Cu3Ge [P63/mmc], (0001) surface, 12.5 Å film by DFT-PBEsol -> density of states within about 0.2 eV of the Fermi energy 0.299 states/eV per atom
Sr2LaAg6, film with its surfaces parallel to the (10-10) planes, about 14 Å thick ({11-20} on the underlying hexagonal axes), with Cd for the outermost Ag by DFT-PBEsol -> density of states within about 0.2 eV of the Fermi energy 0.680 states/eV per atom
MnS2 [R-3m, no. 166], 2D form, 1 layer by DFT (LDA) -> density of states within about 0.2 eV of the Fermi energy 0.443 states/eV per atom, spin polarisation near the Fermi level -28.01 %, maximum spin magnetic moment on a single atom 2.731 Bohr magnetons
Sc5Co4Ga [P4/mmm, no. 123] by DFT (LDA) -> density of states within about 0.2 eV of the Fermi energy 0.554 states/eV per atom, maximum spin magnetic moment on a single atom 0.343 Bohr magnetons